Simulation summary

compound & symmetry & case & theory & remark & result \\
\hline
K$_{2}$TlAsCl$_{6}$ & R3 & neutral Tl self-interstitial, 30-atom supercell, elemental reference states & GGA-PBEsol & - & formation energy E$_{f}$ 1.32 eV \\
A15 Ti$_{3}$Au & - & Ag atom occupying a Ti lattice site, site fraction 1/24 & r²SCAN & - & substitution energy 1.21 eV \\
MgTi$_{4}$Rh$_{5}$ & P4/mmm & (110) surface, slab thickness = 8.8 Å & optB88-vdW & doubtful: it includes the strain energy of another functional's geometry & γ$_{surf}$ 1.81 J m-2 \\
BaCaGe & Pnma & (100) surface, slab thickness = 4.2 Å & GGA-PBEsol & - & γ$_{surf}$ 0.56 J m-2 \\